formula; symmetry; case; functional; result
HfWCN; P3m1; S substituting for N, 25% S; DFT-PBE; D(E) averaged from about 0.4 eV below to about 0.4 eV above E_F 0.347 states/eV per atom
ordered Ta0.5Nb0.5(0 1 0); Cmmm; t_film = 18.6 Å; SevenNet-0 (machine-learned potential); surface energy γ 2.35 J m⁻²